DFT results

the Σ39 (752)[-111] symmetric tilt grain boundary in bcc Ta by DFT (r2SCAN) → shortest Ta–Ta interatomic distance 2.62 angstrom